Within DFT (LDA), the point defect Ge<sub>As</sub> in titanium arsenide (Ti<sub>3</sub>As) (space group I-4, No. 82) (25% Ge-doped) is found to have a density of states within about 0.4 eV of the Fermi level of 0.999 states/eV per atom.
Within BLYP, a neutral Cr vacancy (next to 4 Cr and 4 Fe) in Cr2FeAl (space group F-43m) (32-atom cell) (remark: doubtful) is found to have a density of states within about 0.4 eV of the Fermi level of 0.938 states/eV per atom, a spin polarisation near the Fermi level of -48.81 %, a net spin moment of the cell of 13.32 μB and a largest spin moment on one atom of 1.812 μB.
Within DFT-PBEsol, ZrW4O12 (space group I4/mmm) is found to have a density of states within about 0.4 eV of the Fermi level of 0.260 states/eV per atom.
Within HSE12s, molybdenum ruthenium nickel silicide (Mo<sub>2</sub>RuNiSi<sub>2</sub>) (space group R3m, No. 160) is found to have a density of states within about 0.4 eV of the Fermi level of 0.332 states/eV per atom, a spin polarisation near the Fermi level of 87.64 % and a largest spin moment on one atom of 1.357 μB.
Within SG4, the neutral point defect In<sub>i</sub> in YRuIn<sub>3</sub> intermetallic (space group Pm-3m, No. 221) (30 atoms/cell) is found to have a density of states within about 0.4 eV of the Fermi level of 0.399 states/eV per atom.
scandium palladium lead germanide (ScPd<sub>6</sub>PbGe) (space group P-6, No. 174) was studied in r2SCAN+rVV10, where its density of states within about 0.4 eV of the Fermi level equals 0.302 states/eV per atom and its energy of mixing from ScPd6Ge2 and ScPd6Pb2 in the P-62m structure equals 13.94 meV/atom.
The point defect Pt<sub>Pd</sub> in ScPdAg intermetallic (space group I4mm, No. 107) (1 in every 9 substituted) was studied in DFT-PBEsol, where its density of states within about 0.4 eV of the Fermi level equals 0.546 states/eV per atom.
Within r2SCAN+rVV10, the point defect Cr<sub>Al</sub> in A15 Mo<sub>3</sub>Al (1 in every 8 substituted) is found to have a density of states within about 0.4 eV of the Fermi level of 0.504 states/eV per atom, a spin polarisation near the Fermi level of 14.45 %, a net spin moment of the cell of 2.425 μB and a largest spin moment on one atom of 2.435 μB.
Within r2SCAN+D3(BJ)-ATM, the neutral point defect V<sub>Zn</sub> in palladium zinc phosphide (Pd<sub>8</sub>Zn<sub>2</sub>P) (space group P4/mmm, No. 123) (44 atoms/cell) is found to have a density of states within about 0.4 eV of the Fermi level of 0.670 states/eV per atom.
The neutral point defect V<sub>Ge</sub> in tantalum manganese germanide (Ta<sub>2</sub>Mn<sub>3</sub>Ge) (space group R-3m, No. 166) (24 atoms/cell) was studied in r2SCAN+rVV10, where its density of states within about 0.4 eV of the Fermi level equals 0.819 states/eV per atom, its spin polarisation near the Fermi level equals -0.71 %, its net spin moment of the cell equals 20.03 μB and its largest spin moment on one atom equals 2.426 μB.
A neutral H interstitial in Nb3N2 (space group R-3c) (40-atom cell) was studied in optB88-vdW, where its density of states within about 0.4 eV of the Fermi level equals 0.469 states/eV per atom.
The point defect Cu<sub>Mn</sub> (4-fold site) in manganese nickel sulfide (Mn<sub>5</sub>NiS<sub>8</sub>) (space group I-4m2, No. 119) (1 in every 10 substituted) was studied in DFT-r2SCAN, where its density of states within about 0.4 eV of the Fermi level equals 0.391 states/eV per atom, its spin polarisation near the Fermi level equals 93.26 %, its net spin moment of the cell equals 22 μB and its largest spin moment on one atom equals 4.022 μB.
calcium iridium cobalt silicide (CaIrCoSi<sub>2</sub>) (space group I-4m2, No. 119) was studied in DFT-r2SCAN, where its density of states within about 0.4 eV of the Fermi level equals 0.349 states/eV per atom.
A neutral Al vacancy (next to 3 Al, 8 Cu and 1 Ga) in Cu7GaAl4 (space group P-1) (24-atom cell) was studied in TM (remark: doubtful), where its density of states within about 0.4 eV of the Fermi level equals 0.249 states/eV per atom.
Within DFT-PBEsol, the point defect Cu<sub>Au</sub> in Mg<sub>3</sub>Au intermetallic (space group P6<sub>3</sub>cm, No. 185) (1 in every 6 substituted) is found to have a density of states within about 0.4 eV of the Fermi level of 0.315 states/eV per atom.
The neutral point defect V<sub>Sn</sub> in ordered Sn<sub>0.2</sub>Ge<sub>0.2</sub>Si<sub>0.6</sub> (space group C2/m, No. 12) (30 atoms/cell) was studied in DFT-r2SCAN, where its density of states within about 0.4 eV of the Fermi level equals 0.174 states/eV per atom.